{"formula": "Ag2MgCl6", "sg": "P21/c", "xc": "r2SCAN+rVV10", "nearest neighbours (Mg–Cl) [Å]": 2.43, "nearest neighbours (Ag–Cl) [Å]": 2.44}
{"formula": "TlAg2ScF6", "sg": "R-3", "xc": "HSE", "calculated least direct gap [eV]": 5.22, "calculated band gap with spin-orbit coupling [eV]": 5.02, "calculated least direct gap with spin-orbit coupling [eV]": 5.02}
{"formula": "HfFeCo2B", "sg": "P4/mmm, tetragonal", "xc": "r²SCAN", "nearest neighbours (Co–B) [Å]": 1.91, "nearest neighbours (Fe–B) [Å]": 1.94, "nearest neighbours (Hf–Fe) [Å]": 2.70}
{"formula": "Sc2VIr5B2", "sg": "P4/mbm, tetragonal", "xc": "r²SCAN", "absorption of a small sphere in water (400 to 700 nm) [μm²/μm³]": 8.7, "absorption of a small sphere in water (700 to 1350 nm) [μm²/μm³]": 2.7}